1. low-density non-crystalline InGaZnO₄ (mass density 5.24 g/cm³), O atom (bonded to 1 In and 3 Zn; 3.07 Å from the defect) at an O vacancy (charge 0; the missing O was bonded to 1 Ga and 2 Zn; nearest metals Ga at 1.6 Å, Zn at 1.7 Å, Zn at 2.1 Å, Zn at 2.9 Å and Ga at 3.0 Å): LAK on r²SCAN geometries (remark: such values missed their lab check; a learned potential made the glass; includes a lasting rearrangement of the glass) oxygen-17 quadrupolar coupling C_Q 1.71 MHz
2. α-cristobalite SiO2(101) with 4.9 single silanols per nm², after replacing 1.2 OH per nm² by Cl, 1.63 nm² cell: r²SCAN+rVV10 VBM position of the slab on the absolute vacuum scale -8.23 eV, LUMO level of the slab relative to vacuum -1.61 eV